DFT results

According to HSE06 hybrid DFT, a (111) slab of AuLaOSe in Cmme, orthorhombic (half a layer of Au termination above La, from the bulk band edges) has an E$_{vac}$ − E$_{CBM}$ of 2.05 eV.

At the r2SCAN+rVV10 level, the (10-10) surface of RbYTe2 in P63/mmc (ending in Rb (out of RbTe2) over 2 Te (out of RbTe2) and 2 Y, from the bulk band edges) shows an E$_{vac}$ − E$_{CBM}$ of 2.58 eV.

At the HSE06 hybrid DFT level, a (011) slab of Ca$_{2}$SiO$_{4}$ in P2$_{1}$/c, monoclinic (CaO termination above Ca, from the bulk band edges) shows an E$_{vac}$ − E$_{CBM}$ of -0.14 eV.

At the r2SCAN meta-GGA level, a (0001) slab of WSc$_{6}$O$_{12}$ in R$\bar{3}$, rhombohedral (3 O termination above 3 O and 3 Sc, from the bulk band edges) shows an E$_{vac}$ − E$_{CBM}$ of 3.41 eV.